Simulation summary

HSE06 hybrid DFT predicts that a defect pair of a substitutional barium impurity at the hafnium site and a missing oxygen atom in baddeleyite-type HfO2 (charge -3, spin 1/2, on the O site with 3 Hf at a mean 2.08 Å, about C1 symmetry, nucleus: O with 4 Hf at 2.13 to 2.23 Å, 5.32 Å from the atom with the most spin) has a principal ¹⁷O hyperfine value (smallest in size) of -7.55 MHz, a principal ¹⁷O hyperfine value (middle in size) of -7.94 MHz, a principal ¹⁷O hyperfine value (largest in size) of -10.1 MHz and a core-polarization part of the isotropic ¹⁷O hyperfine coupling of 0.31 MHz. HSE06 hybrid DFT predicts that Al on Zr's site next to N on O's site in monoclinic ZrO2 in P21/c (charge -1, spin 1/2, on the O site with 3 Zr at a mean 2.09 Å, about C1 symmetry, nucleus: O with 3 Zr at 2.05 to 2.16 Å, 2.82 Å from the atom with the most spin) (remark: this charge is never the stable one) has a principal ¹⁷O hyperfine value (smallest in size) of -5.59 MHz, a principal ¹⁷O hyperfine value (middle in size) of -5.84 MHz, a principal ¹⁷O hyperfine value (largest in size) of -20.7 MHz and a core-polarization part of the isotropic ¹⁷O hyperfine coupling of 3.98 MHz. HSE06 hybrid DFT predicts that Pd on Al's site in α-Al2O3 in R-3c (charge 0, spin 1/2, about C1 symmetry, nucleus: O with 4 Al at 1.83 to 2.01 Å, 4.24 Å from the atom with the most spin) has a principal ¹⁷O hyperfine value (smallest in size) of -3.31 MHz, a principal ¹⁷O hyperfine value (middle in size) of -3.40 MHz, a principal ¹⁷O hyperfine value (largest in size) of -7.03 MHz and a core-polarization part of the isotropic ¹⁷O hyperfine coupling of 0.84 MHz. HSE06 hybrid DFT gives a defect pair of a substitutional calcium impurity at the gallium site and a substitutional hafnium impurity at the gallium site in beta-Ga2O3 (charge +1, spin 1/2, on the Ga site with 6 O at a mean 2.00 Å and the Ga site with 6 O at a mean 2.00 Å, about C1 symmetry, nucleus: O with 2 Ga at 1.91 to 2.07 Å and 1 Ca at 2.29 Å, with the most spin) a principal ¹⁷O hyperfine value (smallest in size) of 68.5 MHz, a principal ¹⁷O hyperfine value (middle in size) of 71.7 MHz, a principal ¹⁷O hyperfine value (largest in size) of -306 MHz and a core-polarization part of the isotropic ¹⁷O hyperfine coupling of 106 MHz.